{"formula": "iridium monosilicide", "sg": "Pnma", "case": "solute K atoms, chemical potentials bounded by the elemental phases or spontaneous vacancy formation, competing compounds not considered", "xc": "optB86b-vdW on r2SCAN geometries", "remark": "the same calculation in r2SCAN missed its lab check; may not be converged with the cell's size; this route is in doubt", "equilibrium activation energy of diffusion by Si vacancies, from its most stable site (Ir-rich) [eV]": 2.46, "equilibrium activation energy of diffusion by Si vacancies, from its most stable site (Si-rich) [eV]": 5.80}